First-principles data

a Ge dangling bond (backed by two Si and one Ge) with added F near the interface of SiO2 on relaxed Si0.5Ge0.5(001), 0.5 Å into the Si0.5Ge0.5 from interface 2 by HISS (remark: one site in one model; shallow levels aren't counted; a lower structure may be missing) => stable charge state q for E_F anywhere in the Si0.5Ge0.5 band gap 0.00 e